Calculated properties

GGA-PBE gives PtFe2CrTi4 (R3m, No. 160) a formation energy of -0.5 eV per atom.

r2SCAN+rVV10 gives SbBN2 (P-6m2, No. 187) (remark: doubtful: it includes the strain energy of another functional's geometry) a formation energy of 1.8 eV per atom.

PBE+D3 gives In2B3N5 (Imm2, No. 44) a formation energy of -0.2 eV per atom.

DFT-LDA gives ScB3N4 (Pmm2, No. 25) (remark: doubtful: it includes the strain energy of another functional's geometry) a formation energy of -0.8 eV per atom.